Computed values

With r2SCAN molecular dynamics, we obtain for one impact of a neutral 6.8 eV Xe atom on bare Pt(111) (incident at 45° from the normal, on a line that passes 0.88 Å from Pt at the top and 1.29 Å from Pt at the top, slab at 0 K, depths below the host's highest atom, negative above it) (remark: one trajectory, not a mean) a total kinetic energy of the slab atoms after 1.3 fs of 0.00 eV, a total kinetic energy of the slab atoms after 24 fs of 0.00 eV, a total kinetic energy of the slab atoms after 44.4 fs of 0.00 eV, a total kinetic energy of the slab atoms after 64.8 fs of 0.00 eV, a total kinetic energy of the slab atoms after 85.8 fs of 0.02 eV and a total kinetic energy of the slab atoms after 108.5 fs of 0.24 eV. Calculations on one impact of a neutral 30 eV Ar atom on graphite (0001) substrate (incidence: normal, impact parameters: 0.70 Å and 0.72 Å (two first-layer C atoms), slab temperature: 0 K, depth origin: topmost host atom, positive downward) with r2SCAN molecular dynamics (remark: one trajectory, not a mean) yield a total kinetic energy of the slab atoms after 239.3 fs of 10.28 eV. With r2SCAN molecular dynamics, we obtain for one impact of a neutral 35 eV Ar atom on Si(100)-(2×1), with one Br on each dimer atom (incident along the normal, aimed at a point 0.1 Å from the highest Si atom, on a line that passes 0.77 Å from Br 2.1 Å above the top and 0.10 Å from Si at the top, slab at 0 K, depths below the host's highest atom, negative above it) (remark: one trajectory, not a mean) a total kinetic energy of the slab atoms after 163.7 fs of 9.15 eV and a total kinetic energy of the slab atoms after 499.7 fs of 6.78 eV. With r2SCAN molecular dynamics, we obtain for one impact of a neutral 5 eV F atom on bare W(110) (incident along the normal, aimed at a point 0.1 Å from the highest W atom, on a line that passes 0.10 Å from W at the top and 1.48 Å from W 2.1 Å below the top, slab at 0 K, depths below the host's highest atom, negative above it) (remark: the total energy wasn't well conserved; one trajectory, not a mean) a total kinetic energy of the slab atoms after 1.1 fs of 0.00 eV, a total kinetic energy of the slab atoms after 8.3 fs of 0.01 eV, a total kinetic energy of the slab atoms after 14.9 fs of 0.05 eV, a total kinetic energy of the slab atoms after 21.4 fs of 0.30 eV, a total kinetic energy of the slab atoms after 26.1 fs of 1.72 eV and a total kinetic energy of the slab atoms after 33.5 fs of 1.59 eV.